Simulation summary

Zr (space group P6_3/mmc, No. 194), hafnium diffusing by the vacancy mechanism, substitutional on the Zr site, paired with V_Zr; PBEsol on r2SCAN geometries (remark: the same calculation in r2SCAN missed its lab check on differences between solutes); intrinsic diffusion activation energy (equilibrium vacancies) 2.90 eV; diffusion activation energy at constant vacancy concentration 0.72 eV